DFT results

[DFT-r2SCAN] a-Si₀.₅₈La₀.₂₈Y₀.₁₄OxNy (N/(N+O) = 0.36) (remark: a learned potential made the glass): formation energy per atom = -2.565 eV/atom
[DFT-r2SCAN] a-Al₂O₃-Y₂O₃-SiO₂ (27.2 mol% Y₂O₃ and 24.6 mol% SiO₂, balance Al₂O₃) (remark: a learned potential made the glass): formation energy per atom = -3.316 eV/atom
[r2SCAN+D3] a-Ga₆Se₃₃.₁Si₁₇Te₄₃.₉ (remark: a learned potential made the glass): formation energy per atom = -0.166 eV/atom
[DFT-r2SCAN] amorphous Si80Sc20 oxynitride with 11% N (remark: a learned potential made the glass): formation energy per atom = -2.794 eV/atom
[r2SCAN+D3] a-Sb₁₇Se₇₀Si₁₃ (remark: a learned potential made the glass): formation energy per atom = -0.219 eV/atom
[r2SCAN+D3] amorphous As27Ge6Ga5S62 (remark: a learned potential made the glass): formation energy per atom = -0.183 eV/atom
[r2SCAN+D3] amorphous Si17Ga6Se77 (remark: a learned potential made the glass): formation energy per atom = -0.251 eV/atom
[DFT-r2SCAN] a-SiO₂-MgO (39 mol% MgO, balance SiO₂) (remark: a learned potential made the glass): formation energy per atom = -2.913 eV/atom
[DFT-r2SCAN] a-SiO₂-La₂O₃-Al₂O₃ (25 mol% La₂O₃ and 13.9 mol% Al₂O₃, balance SiO₂) (remark: a learned potential made the glass): formation energy per atom = -3.287 eV/atom
[r2SCAN+D3] amorphous Ge35As15Se39Te11 (remark: a learned potential made the glass): formation energy per atom = -0.0761 eV/atom
[DFT-r2SCAN] a-Mg₀.₆₃Si₀.₃₇OxNy (N/(N+O) = 0.08) (remark: a learned potential made the glass): formation energy per atom = -2.753 eV/atom
[r2SCAN+D3] a-Si₁₈Te₈₂ (remark: a learned potential made the glass): formation energy per atom = 0.0585 eV/atom
[r2SCAN+D3] a-Ge₁₃S₆₇Si₂₀ (remark: a learned potential made the glass): formation energy per atom = -0.491 eV/atom
[r2SCAN+D3] amorphous Ge18Si11As6Te53.3Se11.7 (remark: a learned potential made the glass): formation energy per atom = -0.00991 eV/atom
[DFT-r2SCAN] a-Si₀.₈₁Ta₀.₁₉OxNy (N/(N+O) = 0.28) (remark: a learned potential made the glass): formation energy per atom = -2.282 eV/atom
[r2SCAN+D3] a-Ga₁₃Ge₂₀S₁₀.₇Se₅₆.₃ (remark: a learned potential made the glass): formation energy per atom = -0.306 eV/atom
[r2SCAN+D3] a-As₄₁Ge₁₈S₃₅.₃Te₅.₇ (remark: a learned potential made the glass): formation energy per atom = -0.0553 eV/atom
[r2SCAN+D3] amorphous As33Sb18S49 (remark: a learned potential made the glass): formation energy per atom = -0.0839 eV/atom
[DFT-r2SCAN] a-Al₂O₃-La₂O₃-Sc₂O₃-SiO₂ (26.1 mol% SiO₂, 17.4 mol% La₂O₃ and 13 mol% Sc₂O₃, balance Al₂O₃) (remark: a learned potential made the glass): formation energy per atom = -3.317 eV/atom
[DFT-r2SCAN] a-La₂O₃-SiO₂ (34.2 mol% La₂O₃, balance SiO₂) (remark: a learned potential made the glass): formation energy per atom = -3.369 eV/atom
[r2SCAN+D3] a-As₀.₆Te₀.₄ (remark: a learned potential made the glass): formation energy per atom = 0.115 eV/atom
[DFT-r2SCAN] a-Al₂O₃-SiO₂ (48.5 mol% SiO₂, balance Al₂O₃) (remark: a learned potential made the glass): formation energy per atom = -3.031 eV/atom
[DFT-r2SCAN] a-Si₀.₉Mg₀.₁OxNy (N/(N+O) = 0.06) (remark: a learned potential made the glass): formation energy per atom = -2.782 eV/atom
[r2SCAN+D3] a-As₂₇S₁₆.₁Sb₆Te₅₀.₉ (remark: a learned potential made the glass): formation energy per atom = 0.0430 eV/atom
[DFT-r2SCAN] amorphous La60Si40 oxide (remark: a learned potential made the glass): formation energy per atom = -3.429 eV/atom
[DFT-r2SCAN] a-Mg₀.₅Si₀.₅OxNy (N/(N+O) = 0.06) (remark: a learned potential made the glass): formation energy per atom = -2.795 eV/atom
[r2SCAN+D3] a-As₂₇Ge₃₁Se₂₉.₄Te₁₂.₆ (remark: a learned potential made the glass): formation energy per atom = -0.0193 eV/atom
[r2SCAN+D3] a-Ga₁₁Ge₈Te₈₁ (remark: a learned potential made the glass): formation energy per atom = -0.00946 eV/atom
[DFT-r2SCAN] a-La₂O₃-Al₂O₃-SiO₂ (33.9 mol% Al₂O₃ and 21.4 mol% SiO₂, balance La₂O₃) (remark: a learned potential made the glass): formation energy per atom = -3.41 eV/atom
[DFT-r2SCAN] a-Al₂O₃-Ta₂O₅-SiO₂ (31 mol% Al₂O₃ and 24 mol% Ta₂O₅, balance SiO₂) (remark: a learned potential made the glass): formation energy per atom = -2.985 eV/atom
[r2SCAN+D3] a-Ge₁₄Sb₁₉Se₃₈.₉Te₂₈.₁ (remark: a learned potential made the glass): formation energy per atom = -0.101 eV/atom
[r2SCAN+D3] a-Ge₂₂S₅₂.₃Te₂₅.₇ (remark: a learned potential made the glass): formation energy per atom = -0.148 eV/atom